Simulation summary

HSE06 ΔSCF predicts that an O atom (bonded to 2 Si at 1.65 to 1.66 Å with an angle of 139°; 2.6 Å from the defect's centre; 2.9 Å into the amorphous SiO2 from the Si/SiO2 interface at the channel's upper face) at an O vacancy (charge 0; 2.2 Å into the amorphous SiO2 from the Si/SiO2 interface at the channel's upper face) in a stack of HfO2/SiO2 on Si(001) (remark: atoms' shifts narrowly missed their lab check; one small model of the interface) has a core-level O 1s binding-energy shift (relative to the mean line inside the amorphous SiO2 on the channel's upper face without the defect) of -0.36 eV.
r2SCAN ΔSCF predicts that an O atom (neighbours In at 2.08 Å (which has 5 O), In at 2.12 Å (4 O), In at 2.38 Å (4 O); H at 2.25 Å; 2.16 Å from the defect) at an O vacancy holding one H (charge -1; as H on metal; the missing O was bonded to 3 In and 1 Ga; nearest metals In at 1.6 Å, In at 1.8 Å, In at 2.2 Å, Zn at 3.5 Å and Ga at 3.6 Å) in am-InGaZnO4 (remark: not checked against measurements; a learned potential made the glass; metals trap two of the electrons, and in HSE06 such forms are almost never as stable as charge +1; without the cell's charged background, about 0.2 eV higher per unit of positive charge) has a core-level O 1s binding-energy shift (relative to its element's mean in the defect-free film) of -1.23 eV.
HSE06 ΔSCF on r2SCAN+rVV10 geometries predicts that an O atom (bonded to C and Hf; accepting an H bond from O; one of 4 alike) of intact adsorbed Hf(OMe)4 on (101)-oriented α-cristobalite SiO2 with a single-silanol surface concentration of 4.9 × 10¹⁴ cm⁻² (coverage 0.61 per nm²) (remark: not checked against measurements) has a core-level O 1s binding-energy shift (relative to O bonded to C and Hf in gaseous Hf(OMe)4) of -0.27 eV.
r2SCAN ΔSCF predicts that an O atom (bonded to 3 Hf at 2.06 to 2.25 Å and 1 La at 2.38 Å; bonded to the added La; 4.4 Å into the monoclinic HfO2(010) from the electrode's outer plane) at La on Hf's site (2.8 Å into the monoclinic HfO2(010) from the electrode's outer plane) in a stack of monoclinic HfO2(010) between TiN(001) electrodes (remark: atoms' shifts narrowly missed their lab check; one small model of the interface; the stack has a lower, rebuilt form; the shift's zero is unsure by a few tenths of an eV) has a core-level O 1s binding-energy shift (relative to the mean line 3 to 5.5 Å from the metal in the monoclinic HfO2(010) without the defect) of -0.10 eV.
PBEsol ΔSCF on r2SCAN geometries gives a defect pair of C substituting for O and the O vacancy in bixbyite In2O3 (charge 0, atom: O with 4 In at 2.14 to 2.28 Å, 2.6 Å from the defect) (remark: such values missed their lab check) a core-level O 1s binding-energy shift (relative to the perfect crystal) of 0.48 eV.
PBEsol ΔSCF on r2SCAN+rVV10 geometries predicts that an O atom (in C5MoO5; bonded to C; one of 5 alike) of reacted Mo(CO)6 (split into C5MoO5 (on Co and Si) and CO (on Co)) on (111)-oriented CoSi2 with a bare surface ending in the atomic planes Si, Co, Si (coverage 0.91 per nm²) (remark: not checked against measurements; other products may be lower; a charge-transfer final state, so the main line may lie higher) has a core-level O 1s binding-energy shift (relative to O bonded to C in gaseous hexacarbonylmolybdenum, after adding the adsorbate-free surface's work function) of -2.04 eV.
PBEsol ΔSCF on r2SCAN geometries predicts that Ti substituting for Y in cubic O3Y2 (charge +1, on the Y site with 6 O at 2.28 Å, atom: O with 1 Ti at 2.03 Å and 3 Y at 2.32 to 2.37 Å, 2.0 Å from the defect) (remark: such values missed their lab check) has a core-level O 1s binding-energy shift (relative to the perfect crystal) of 0.35 eV.
r2SCAN ΔSCF on r2SCAN+rVV10 geometries predicts that an O atom (in Cl3MoO; bonded to Mo) of the adsorbed product of the step MoOCl4 → MoOCl3* + Cl* on adsorbate-free Mo (110) facet (coverage 0.89 per nm²) (remark: not checked against measurements; the product may have lower forms) has a core-level O 1s binding-energy shift (relative to O bonded to Mo in gaseous MoOCl4, after adding the adsorbate-free surface's work function) of -4.97 eV, an initial-state part of the O 1s shift (relative to O bonded to Mo in gaseous MoOCl4, after adding the adsorbate-free surface's work function) of -2.18 eV and a final-state (screening) part of the O 1s shift (relative to O bonded to Mo in gaseous MoOCl4, after adding the adsorbate-free surface's work function) of -2.79 eV.
LAK ΔSCF on r2SCAN geometries predicts that an O atom (of a hydroxyl; neighbours Ga at 1.91 Å (which has 4 O), Zn at 1.92 Å (4 O); H at 0.988 Å; 0.99 Å from the defect) at interstitial H (charge +1; as a hydroxyl; nearest metals Zn at 2.2 Å, Ga at 2.5 Å, Ga at 2.8 Å, Zn at 2.8 Å and In at 3.0 Å) in a-In–Ga–Zn–O with cation ratio In:Ga:Zn = 3:1:2 (remark: a learned potential made the glass; without the cell's charged background, about 0.2 eV higher per unit of positive charge) has a core-level O 1s binding-energy shift (relative to its element's mean in the defect-free film) of 1.82 eV.
r2SCAN ΔSCF on r2SCAN+rVV10 geometries gives an O atom (in ClOS; bonded to S, and to Hf of the surface) of reacted SOCl2 (split into ClOS (on Hf and O) and Cl (on Hf)) on hydroxylated monoclinic HfO2(-111), with 2.3 terminal OH and 2.3 bridging OH per nm² (coverage 0.76 per nm²) (remark: not checked against measurements; other products may be lower) a core-level O 1s binding-energy shift (relative to O bonded to S in gaseous SOCl2) of -1.27 eV, an initial-state part of the O 1s shift (relative to O bonded to S in gaseous SOCl2) of 0.12 eV and a final-state (screening) part of the O 1s shift (relative to O bonded to S in gaseous SOCl2) of -1.39 eV.
r2SCAN ΔSCF predicts that an O atom (neighbours Ga at 1.97 Å (which has 3 O), Zn at 2.01 Å (4 O), In at 2.15 Å (4 O), In at 2.32 Å (6 O); 2.5 Å from the defect) at an O vacancy (charge 0; the missing O was bonded to 1 In, 1 Ga and 1 Zn; nearest metals Ga at 1.5 Å, Zn at 1.6 Å, In at 2.2 Å, Zn at 3.3 Å and Zn at 3.4 Å) in a-In–Ga–Zn–O with cation ratio In:Ga:Zn = 2:1:2 (remark: not checked against measurements; a learned potential made the glass) has a core-level O 1s binding-energy shift (relative to its element's mean in the defect-free film) of 0.13 eV.
LAK ΔSCF on r2SCAN geometries gives an O atom (neighbours Ga at 1.83 Å (which has 4 O), Ga at 1.90 Å (4 O), Ga at 2.06 Å (5 O); 2.39 Å from the defect) at an O vacancy holding one H (charge +1; as H on metal; the missing O was bonded to 4 Ga; nearest metals Ga at 1.8 Å, Ga at 2.1 Å, Ga at 2.2 Å, Ga at 2.3 Å and Ga at 3.4 Å) in am-Ga2O3 (remark: not checked against measurements; a learned potential made the glass; without the cell's charged background, about 0.2 eV higher per unit of positive charge) a core-level O 1s binding-energy shift (relative to its element's mean in the defect-free film) of 0.38 eV.
r2SCAN ΔSCF on r2SCAN+rVV10 geometries predicts that an O atom (in C8H11O2Si; bonded to C and Si; accepting an H bond from O; one of 2 alike) of the adsorbed product of the step O-H* + SiPh(OMe)3 → O-SiPh(OMe)2* + MeOH on hydroxylated α-Al2O3(0001) surface with 15.3 bridging OH groups per nm² (coverage 0.73 per nm²) (remark: not checked against measurements; the product may have lower forms) has a core-level O 1s binding-energy shift (relative to O bonded to C and Si in gaseous SiPh(OMe)3) of -0.89 eV, an initial-state part of the O 1s shift (relative to O bonded to C and Si in gaseous SiPh(OMe)3) of 0.03 eV and a final-state (screening) part of the O 1s shift (relative to O bonded to C and Si in gaseous SiPh(OMe)3) of -0.92 eV.
HSE06 ΔSCF on r2SCAN geometries predicts that Si substituting for Hf in ordered Hf0.5Zr0.5O2 (Pc) (polar orthorhombic phase, Hf and Zr in alternate (001) planes, charge 0, atom: O with 1 Si at 1.71 Å, 2 Zr at 2.17 to 2.37 Å and 1 Hf at 2.22 Å, 1.7 Å from the defect) (remark: such values missed their lab check) has a core-level O 1s binding-energy shift (relative to the same site in the perfect crystal) of 1.71 eV and a core-level O 1s binding-energy shift (relative to the mean over O's sites in the perfect crystal) of 1.47 eV.
HSE06 ΔSCF predicts that an O atom (bonded to 3 Zr at 2.08 to 2.25 Å; 5.2 Å from the defect's centre; 4.4 Å into the amorphous ZrO2 from the interface) at an O vacancy (charge +2; 1.7 Å into the amorphous ZrO2 from the interface) in a stack of amorphous ZrO2 on amorphous Al2O3 (remark: atoms' shifts narrowly missed their lab check; one small model of the interface; includes a wider rearrangement of the stack) has a core-level O 1s binding-energy shift (relative to the same atom without the defect) of 0.88 eV.
PBEsol ΔSCF on r2SCAN+rVV10 geometries predicts that an O atom (bonded to H and C, and to In of the surface) of intact adsorbed EtOH on bare InP(110) (coverage 0.68 per nm²) (remark: not checked against measurements) has a core-level O 1s binding-energy shift (relative to O bonded to H and C in gaseous EtOH) of -0.81 eV.